Computed values

HISS run on a Si dangling bond (backed by two Si and one Ge) with N in place of the Si near the interface of SiO2 on Si0.5Ge0.5(001) strained to Si, 0.8 Å into the Si0.5Ge0.5 from interface 2 (remark: one site in one model; shallow levels aren't counted) finished: charge state stable throughout the band gap of Si0.5Ge0.5 = 0.00 e
r²SCAN+rVV10//rev-vdW-DF2 run on CH2OH adsorbed on Mo(321) with a precoverage of 3.0 (CH3)3CN nm⁻², cell cross-section 1.67 nm^2 (remark: the same calculation in rev-vdW-DF2 missed its lab check on clean surfaces; the layer has a lower arrangement that the search missed; the search may have missed a lower arrangement of the layer) finished: ΔEf (vs. CH4(g), H2O(g), H2(g)) = 0.30 eV
r²SCAN+rVV10 run on hydroxylated hexagonal (wurtzite) ZnO(10-10) with terminal OH at 3.0, bridging OH at 3.0 and H2O at 3.0 per nm², surface O atom (bonded to H and 3 Zn; donating an H bond to O; 1.7 Å below the adsorbate-free surface's top heavy atom) beside reacted acetic acid (split into C2H3O2 (on Zn) and H (on O)), 0.75 nm⁻² coverage (remark: other products may be lower) finished: d_O-H = 1.01 Å, d_min(O–Zn) = 1.97 Å, d_max(O–Zn) = 2.06 Å, d(H···O) of the donated H-bond = 1.61 Å
TASK on r²SCAN geometries run on Si-doped GaAlAs2 (P-4m2, 6.25% of Al sites substituted, 6.8×10²⁰ cm⁻³), ordered alloy, neutral dopants in a periodic supercell, undoped r2SCAN lattice parameters, without SOC (remark: not checked against measurements) finished: computed bandgap of the undoped material = 1.996 eV
HSE06 + one-dimensional multiphonon theory run on cubic boron nitride (BN) in F-43m, Mn substitutional on B, total magnetization (μB): 4 for q = 0, 5 for q = -1 (remark: from an extrapolated curve; other routes probably dominate; such values missed their lab check badly, and real capture can be far faster) finished: direct NMP hole capture cross section, 300 K, charge state -1 = 4.3e-23 cm², direct NMP hole capture cross section, 150 K, charge state -1 = 6.8e-23 cm², direct NMP hole capture cross section, 450 K, charge state -1 = 5.4e-23 cm², hole trapping coefficient at 300 K via direct multiphonon emission, trap charge state -1 prior to capture = 4.9e-16 cm³/s, thermal activation energy of σp near 300 K, hole capture by the defect in charge state -1 = 0.00 eV
r²SCAN+rVV10 run on bare Al(111), band of the bend of CH bonded to two C (mixed with the C-C stretch of CH bonded to two C; the 4th highest in wavenumber of 6 such; one mode per cell) at the reacting site after the step RuCp2 → Ru(C5H5)* + C5H5*, 1.1 nm² cell (remark: the product may have lower forms) finished: band composition (share of the assigned motion) = 56 %
RPBE//rev-vdW-DF2 run on CH3N(CH2)CH2CH2N(CH3)CH3/NiAl(100) (Al-terminated) (remark: the same calculation in rev-vdW-DF2 missed its lab check) finished: ΔEf (vs. CH4(g), NH3(g), H2(g)) = 6.86 eV
CCSD(T)//ωB97X-D3(BJ) run on Al(CH3)2 + CHF3 abstraction channel of the gas-phase AlH(CH3)2 + CF3 reaction finished: reaction enthalpy ΔHr (298 K) = -89.1 kJ/mol